Calculated properties

## Cd2Mg4Ba (P42/mnm)
DFT-r2SCAN results
net magnetic moment: 0.0 μB per atom

## BiSb3SiTe3 (C2/m)
r²SCAN+rVV10 results
density: 6.11 g/cm³
energy above competing phases: 27 meV/atom
cohesive energy: 3.02 eV/atom
states at Fermi level: 0.01 per eV per atom